Simulation summary

[SG4] ZnCd2Al2S6 [No. 1]: V/N = 22.5 Å³/atom
[HISS] YCuOTe [P4/nmm]: V/N = 18.7 Å³/atom
[SevenNet-l3i5+D3(BJ) (machine-learned potential)] Sn3S2Se4 [No. 156], uniaxial strain ε = -0.5% along [0001]: energy relative to the unstrained structure = 0.041 meV per atom, uniaxial stress (tension positive) = -0.107 GPa
[rMGGAC] MgY2SiN4 [No. 121]: calculated min. direct gap = 2.770 eV